{"formula": "Y6GaP2S3", "sg": "C2/m", "xc": "DFT-r2SCAN", "imaginary dielectric function ε2 (interband only) at 0.5 eV": 26, "imaginary dielectric function ε2 (interband only) at 0.75 eV": 15, "imaginary dielectric function ε2 (interband only) at 1 eV": 14, "imaginary dielectric function ε2 (interband only) at 1.25 eV": 13, "imaginary dielectric function ε2 (interband only) at 1.5 eV": 9.8, "imaginary dielectric function ε2 (interband only) at 2 eV": 6.4}
{"formula": "Ba₂RhPd", "sg": "P2₁/m", "xc": "DFT-r2SCAN", "imaginary dielectric function ε2 (interband only) at 3 eV": 13, "imaginary dielectric function ε2 (interband only) at 5 eV": 3.9}
{"formula": "La₂Sc₂Si₂C", "sg": "I4/mmm", "xc": "DFT-r2SCAN", "imaginary dielectric function ε2 (interband only) at 0.5 eV": 17, "imaginary dielectric function ε2 (interband only) at 0.75 eV": 18, "imaginary dielectric function ε2 (interband only) at 1 eV": 16, "imaginary dielectric function ε2 (interband only) at 1.25 eV": 23, "imaginary dielectric function ε2 (interband only) at 1.5 eV": 26, "imaginary dielectric function ε2 (interband only) at 2 eV": 13}
{"formula": "Ba₂AuGa₃Ge₄", "sg": "P-4m2", "xc": "DFT-r2SCAN", "imaginary dielectric function ε2 (interband only) at 0.5 eV": 45, "imaginary dielectric function ε2 (interband only) at 0.75 eV": 32, "imaginary dielectric function ε2 (interband only) at 1 eV": 18, "imaginary dielectric function ε2 (interband only) at 1.25 eV": 17, "imaginary dielectric function ε2 (interband only) at 1.5 eV": 22, "imaginary dielectric function ε2 (interband only) at 2 eV": 23}
{"formula": "SrMg₂Au₄", "sg": "I4/mmm", "xc": "DFT-r2SCAN", "imaginary dielectric function ε2 (interband only) at 0.5 eV": 12, "imaginary dielectric function ε2 (interband only) at 0.75 eV": 19, "imaginary dielectric function ε2 (interband only) at 1 eV": 21, "imaginary dielectric function ε2 (interband only) at 1.25 eV": 27, "imaginary dielectric function ε2 (interband only) at 1.5 eV": 36, "imaginary dielectric function ε2 (interband only) at 2 eV": 22}
{"formula": "SrRh2Si", "sg": "P63/mmc", "xc": "DFT-r2SCAN", "imaginary dielectric function ε2 (interband only) at 0.5 eV": 80, "imaginary dielectric function ε2 (interband only) at 0.75 eV": 36, "imaginary dielectric function ε2 (interband only) at 1 eV": 25, "imaginary dielectric function ε2 (interband only) at 1.25 eV": 28, "imaginary dielectric function ε2 (interband only) at 1.5 eV": 27, "imaginary dielectric function ε2 (interband only) at 2 eV": 17}
{"formula": "Fe₂PtAu", "sg": "Pmmm", "xc": "DFT-r2SCAN", "imaginary dielectric function ε2 (interband only) at 0.5 eV": 24, "imaginary dielectric function ε2 (interband only) at 0.75 eV": 21, "imaginary dielectric function ε2 (interband only) at 1 eV": 23, "imaginary dielectric function ε2 (interband only) at 1.25 eV": 27, "imaginary dielectric function ε2 (interband only) at 1.5 eV": 28, "imaginary dielectric function ε2 (interband only) at 2 eV": 22}
{"formula": "Y₂NiGe₄", "sg": "Amm2", "xc": "DFT-r2SCAN", "imaginary dielectric function ε2 (interband only) at 3 eV": 15, "imaginary dielectric function ε2 (interband only) at 5 eV": 9.9}
{"formula": "Na₈AuHg₂", "sg": "C2/m", "xc": "DFT-r2SCAN", "imaginary dielectric function ε2 (interband only) at 0.5 eV": 25, "imaginary dielectric function ε2 (interband only) at 0.75 eV": 19, "imaginary dielectric function ε2 (interband only) at 1 eV": 14, "imaginary dielectric function ε2 (interband only) at 1.25 eV": 31, "imaginary dielectric function ε2 (interband only) at 1.5 eV": 23, "imaginary dielectric function ε2 (interband only) at 2 eV": 7.0}
{"formula": "SrPt₄Zn₈", "sg": "I4/mmm", "xc": "DFT-r2SCAN", "imaginary dielectric function ε2 (interband only) at 0.5 eV": 109, "imaginary dielectric function ε2 (interband only) at 0.75 eV": 50, "imaginary dielectric function ε2 (interband only) at 1 eV": 30, "imaginary dielectric function ε2 (interband only) at 1.25 eV": 18, "imaginary dielectric function ε2 (interband only) at 1.5 eV": 16, "imaginary dielectric function ε2 (interband only) at 2 eV": 7.9}
{"formula": "CaAg₃Sn₃", "sg": "R-3", "xc": "DFT-r2SCAN", "imaginary dielectric function ε2 (interband only) at 0.5 eV": 81, "imaginary dielectric function ε2 (interband only) at 0.75 eV": 69, "imaginary dielectric function ε2 (interband only) at 1 eV": 47, "imaginary dielectric function ε2 (interband only) at 1.25 eV": 41, "imaginary dielectric function ε2 (interband only) at 1.5 eV": 33, "imaginary dielectric function ε2 (interband only) at 2 eV": 27}
{"formula": "CaNi2Ga2B", "sg": "P4/mmm", "xc": "DFT-r2SCAN", "imaginary dielectric function ε2 (interband only) at 0.5 eV": 44, "imaginary dielectric function ε2 (interband only) at 0.75 eV": 19, "imaginary dielectric function ε2 (interband only) at 1 eV": 20, "imaginary dielectric function ε2 (interband only) at 1.25 eV": 25, "imaginary dielectric function ε2 (interband only) at 1.5 eV": 12, "imaginary dielectric function ε2 (interband only) at 2 eV": 13}
{"formula": "Sc₆As₅Te", "sg": "C2/m", "xc": "DFT-r2SCAN", "imaginary dielectric function ε2 (interband only) at 3 eV": 12, "imaginary dielectric function ε2 (interband only) at 5 eV": 8.5}
{"formula": "SrCaAg4", "sg": "Imm2", "xc": "DFT-r2SCAN", "imaginary dielectric function ε2 (interband only) at 0.5 eV": 63, "imaginary dielectric function ε2 (interband only) at 0.75 eV": 30, "imaginary dielectric function ε2 (interband only) at 1 eV": 19, "imaginary dielectric function ε2 (interband only) at 1.25 eV": 20, "imaginary dielectric function ε2 (interband only) at 1.5 eV": 19, "imaginary dielectric function ε2 (interband only) at 2 eV": 14}
{"formula": "Cr₂GaC", "sg": "P6₃/mmc", "xc": "DFT-r2SCAN", "imaginary dielectric function ε2 (interband only) at 0.5 eV": 25, "imaginary dielectric function ε2 (interband only) at 0.75 eV": 33, "imaginary dielectric function ε2 (interband only) at 1 eV": 44, "imaginary dielectric function ε2 (interband only) at 1.25 eV": 35, "imaginary dielectric function ε2 (interband only) at 1.5 eV": 22, "imaginary dielectric function ε2 (interband only) at 2 eV": 21}
{"formula": "Sc₄PdZn₂Al", "sg": "R-3m", "xc": "DFT-r2SCAN", "imaginary dielectric function ε2 (interband only) at 3 eV": 11, "imaginary dielectric function ε2 (interband only) at 5 eV": 8.9}